Within ωB97M-V//ωB97X-D3(BJ), gas-phase ligand exchange between TiBr4 and Al(C2H5)3 to form Ti(C2H5)Br3 and Al(C2H5)2Br (remark: not checked against measurements) is found to have a singlet TS enthalpy at 298 K with respect to the isolated reactants (step 2 of 2) of -30.0 kJ/mol.

An Al atom (bonded to 4 O at 1.74 to 1.88 Å; 2.7 Å from the defect's centre; 5.0 Å into the amorphous Al2O3 from the interface) at an O vacancy with added N (charge +1; 5.2 Å into the amorphous Al2O3 from the interface) in a stack of amorphous Al2O3 on amorphous In3GaZn2O8 was studied in PBEsol ΔSCF on HSE06 geometries (remark: atoms' shifts narrowly missed their lab check; one small model of the interface; includes a wider rearrangement of the stack; the frozen core made Al's shifts 12% off in test molecules), where its Al 2p core-level shift with respect to the mean binding energy in the interior of a-Al2O3 without the defect equals 0.29 eV, its Al 2p core-level shift in the initial-state approximation, relative to the average for atoms inside the amorphous Al2O3 in the absence of the defect equals 0.22 eV and its Al 2p CLS, screening part (ref. mean line inside defect-free a-Al2O3) equals 0.07 eV.

cubic BN [F-43m, #216] (in tension along [100], other stresses relaxed) was studied in RPBE (remark: past the first instability in r2SCAN), where its Cauchy stress at 42.5% tensile strain equals 172.3 GPa, its Cauchy stress at 45% tensile strain equals 171.7 GPa, its Cauchy stress at 47.5% tensile strain equals 170.0 GPa and its Cauchy stress at 50% tensile strain equals 166.9 GPa.

The reaction O-[C3H9Si]* + MoF6 → O-MoF5* + [C3H9Si]F at a full inhibitor layer of (dimethylamino)trimethylsilane (bound by SiMe3(NMe2) + H* → SiC3H9* + C2H7N; 2.8 per nm²), less one molecule per cell, on a-SiO2 (4.1 OH/nm²) (1.45 nm² cell, gas at 10 Pa) was studied in transition-state theory on rev-vdW-DF2//r2SCAN+rVV10 (remark: not checked against measurements; an unconfirmed saddle; one patch of a glass that a learned potential made; the slab has a lower form; with estimated vibrations), where its common logarithm of the forward reaction rate coefficient (per second, from the adsorbed state) at 400 °C equals -1.2.

Within HSE06 hybrid DFT, Ag(Ti) in rutile TiO2 [P4_2/mnm, #136] (net spin 1 μB at charge 0 and 0 μB at charge -1, in a metastable form at charge 0) (remark: the spin is unsure; depends on the cell's size) is found to have a generalized coordinate change ΔQ, charge states 0/-1 of 1.46 amu^½ Å and a maximum atomic displacement between charge states 0 and -1 of 0.12 Å.

Within RPBE on rescaled r2SCAN geometries, H interstitial migration in orthorhombic TiSi2 [Fddd, #70] (with a the shortest axis and c the longest) (remark: not checked against measurements) is found to have an energy barrier to diffusion parallel to the (001) plane uncorrected for zero-point vibrations of 0.38 eV and an Em in the (001) plane (incl. r2SCAN ZPE) of 0.36 eV.

Within r2SCAN meta-GGA, an In atom (bonded to 6 O; 2.91 Å from the defect) at interstitial H (charge +1; as a hydroxyl; nearest metals Ga at 2.4 Å, Zn at 2.5 Å, In at 2.9 Å, Zn at 2.9 Å and Zn at 3.0 Å) in amorphous InGaZnO4 of low density (5.24 g/cm³) (remark: not checked against measurements; a learned potential made the glass; includes a lasting rearrangement of the glass; without the cell's charged background, about 0.2 eV higher per unit of positive charge; with the core hole its sign may differ) is found to have an In 1s binding energy shift without final-state effects, relative to the In average in the defect-free film of 0.45 eV and an In 1s binding energy shift in the initial-state approximation, relative to the same atom without the defect of 0.28 eV.

SiF4 adsorption on Ge(100)-2×1 with a single H on each atom of every dimer (coverage 0.78 per nm², intact) was studied in r2SCAN+rVV10, where its shortest nonbonded Si···H distance between adsorbate Si and surface H equals 3.02 Å and its largest Δr(Si–F) upon adsorption equals 0.005 Å.

A surface O atom (bonded to 4 Mg, and to Ti of the adsorbate; 0.5 Å above the adsorbate-free surface's top heavy atom) beside intact adsorbed TiCl4 on pristine MgO (100) facet (coverage 0.71 per nm²) was studied in HSE06 ΔSCF on r2SCAN+rVV10 geometries (remark: its lab check passed, but had no case like this; a bond of the surface opens), where its O 1s XPS peak position on a binding-energy scale zeroed at the adsorbate-free surface's vacuum level and calibrated with one measured line equals 535.85 eV and its O 1s core-level shift with respect to the substrate line equals 2.16 eV.

Within ωB97M-V/SMD//B3LYP-D4, the third transition state in the aqueous cleavage of the Si-Si bond of Si(OH)F2-SiH3 (a cluster model of silicon) by HF (3 further explicit waters, etchant at 1 mol/L, associative path; at this point: 3 H transfers) is found to have a q_IAO(central Si) of 2.12 e and a leaving Si atom charge (IAO) of -0.14 e.

Within r2SCAN+rVV10, the reaction Si-H + HF → Si-F + H2 of one molecule with one Si-H bond in amorphous SiCN:H with a hydrogen content of 39 at.% (simulation cell Si36N22C28H54) (at one 1.49 Å bond picked as typical, with the attacked Si bonded to 1 H and 3 C, and the leaving H to 1 Si, in the product) (remark: the glass is a bond-switching model) is found to have a Si–F_mol distance at the attacked Si of 1.62 Å.

gaseous V(NH2)3 (name: triamidovanadium) was studied in ωB97M-V//ωB97X-D3(BJ), where its cation relaxation energy (E_relaxed − E_neutral geometry) equals -0.67 eV.

Within HSE06 hybrid DFT, the F(O)-V(N) associate in orthorhombic Si2N2O [Cmc2_1, #36] (in its lowest form at each charge) (remark: the supercell may bias an open shell's anisotropy; not checked against measurements) is found to have a sensitivity of the defect formation energy to biaxial tensile strain in the (001) plane, charge state -1, electron chemical potential at the VBM of -4 meV/% and a formation energy strain slope, uniaxial tension ∥ [100], q = -1, EF − E_VBM = 0 of 40 meV/%.

Within rev-vdW-DF2, single Li atom on freestanding 1H-NbS2 monolayer with an S divacancy formed by removing the top and bottom S atoms of one column (where it lands, in a periodic sheet of 46 atoms) is found to have a work function Φ from the vacuum level on the atom's side of 5.37 eV.

fluorine replacing one silicon atom in the outermost layer of the (0001) surface of Ti5Si3 terminated by silicon and titanium (F relaxes off the site) was studied in r2SCAN+rVV10 on rescaled rev-vdW-DF2 geometries (remark: the same calculation in rev-vdW-DF2 missed its lab check on pure metals; the slab may have a lower magnetic state; metastable, as the impurity lies over 1 eV lower away from the site), where its substitutional formation energy E_f (μ_F from gaseous HF minus 1/2 H2, μ_Si from bulk solid Si) equals 0.12 eV.

Within detailed balance with unit sticking on r2SCAN+rVV10//rev-vdW-DF2, atomic I adsorbed on Ni(111) (remark: the same calculation in rev-vdW-DF2 missed its lab check on binding energies) is found to have a base-10 logarithm of the desorption rate constant in s⁻¹ at 200 °C of -21.8, a base-10 logarithm of the desorption rate constant in s⁻¹ at 300 °C of -15.6 and a base-10 logarithm of the desorption rate constant in s⁻¹ at 400 °C of -11.2.